{"formula": "IrAl", "sg": "Pm-3m", "case": "vacancy-assisted chromium migration, occupying the Al lattice site, associated with a missing Al atom", "xc": "RPBE on r2SCAN geometries", "remark": "the same calculation in r2SCAN missed its lab check", "extrinsic diffusion activation energy (fixed vacancy concentration) [eV]": 3.20}
{"formula": "NbB₂", "sg": "P6/mmm", "case": "vacancy-assisted beryllium migration, occupying the Nb lattice site, associated with a missing Nb atom", "xc": "PBEsol on r2SCAN geometries", "remark": "the same calculation in r2SCAN missed its lab check", "extrinsic diffusion activation energy (fixed vacancy concentration) [eV]": 5.08}
{"formula": "Ta₂AlC", "sg": "P6₃/mmc", "case": "vacancy-assisted rhenium migration, occupying the Al lattice site, associated with a missing Al atom", "xc": "optB86b-vdW on r2SCAN geometries", "remark": "the same calculation in r2SCAN missed its lab check", "extrinsic diffusion activation energy (fixed vacancy concentration) [eV]": 1.28}
{"formula": "MoP", "sg": "P-6m2", "case": "vacancy-assisted germanium migration, occupying the Mo lattice site, associated with a missing Mo atom", "xc": "r²SCAN", "remark": "this method missed its lab check; a structure wasn't relaxed in its final electronic state; an upper bound", "extrinsic diffusion activation energy (fixed vacancy concentration) [eV]": 3.42}
{"formula": "NiSi", "sg": "Pnma", "case": "Sc migration by the vacancy mechanism, on Ni's site, paired with a vacancy of Ni, axes b < a < c", "xc": "RPBE on r2SCAN geometries", "remark": "the same calculation in r2SCAN missed its lab check; an upper bound", "extrinsic diffusion activation energy (fixed vacancy concentration) [eV]": 1.29}
{"formula": "Nb₂N", "sg": "P-31m", "case": "vacancy-assisted zirconium migration, occupying the Nb lattice site, associated with a missing Nb atom", "xc": "PBEsol on r2SCAN geometries", "remark": "the same calculation in r2SCAN missed its lab check", "extrinsic diffusion activation energy (fixed vacancy concentration) [eV]": 3.17}
{"formula": "Ti₂AlC", "sg": "P6₃/mmc", "case": "vacancy-assisted antimony migration, occupying the Al lattice site, associated with a missing Al atom", "xc": "optB86b-vdW on r2SCAN geometries", "remark": "the same calculation in r2SCAN missed its lab check", "extrinsic diffusion activation energy (fixed vacancy concentration) [eV]": 0.63}
{"formula": "Ni2Al3", "sg": "P-3m1", "case": "Sc migration by the vacancy mechanism, starting from Sc on Ni's site and a vacancy of Ni, whose lowest pair has Sc moved to Al's site", "xc": "optB86b-vdW on r2SCAN geometries", "remark": "the same calculation in r2SCAN missed its lab check; may not be converged with the cell's size; an upper bound", "extrinsic diffusion activation energy (fixed vacancy concentration) [eV]": 0.85}
{"formula": "RuAl", "sg": "Pm-3m", "case": "vacancy-assisted gold migration, initial configuration Au on Al site plus V(Al), ground-state pair has Au shifted to the Ru site", "xc": "r²SCAN", "remark": "this method missed its lab check; a structure wasn't relaxed in its final electronic state; the lowest pair isn't fully relaxed; a lower, disordered structure isn't counted; an upper bound; the vacancy wasn't relaxed in its final electronic state", "extrinsic diffusion activation energy (fixed vacancy concentration) [eV]": 2.95}
{"formula": "TiSi", "sg": "Pnma", "case": "Co migration by the vacancy mechanism, on Ti's site, paired with a vacancy of Ti, axes b < c < a", "xc": "RPBE on r2SCAN geometries", "remark": "the same calculation in r2SCAN missed its lab check", "extrinsic diffusion activation energy (fixed vacancy concentration) [eV]": 2.63}
{"formula": "Ni3Si", "sg": "Pm-3m", "case": "Cu migration by the vacancy mechanism, on Ni's site, paired with a vacancy of Ni", "xc": "RPBE on r2SCAN geometries", "remark": "the same calculation in r2SCAN missed its lab check; an upper bound", "extrinsic diffusion activation energy (fixed vacancy concentration) [eV]": 0.84}
{"formula": "Ru2Al3", "sg": "I4/mmm", "case": "La migration by the vacancy mechanism, on Ru's site, paired with a vacancy of Ru", "xc": "PBEsol on r2SCAN geometries", "remark": "the same calculation in r2SCAN missed its lab check", "extrinsic diffusion activation energy (fixed vacancy concentration) [eV]": 2.38}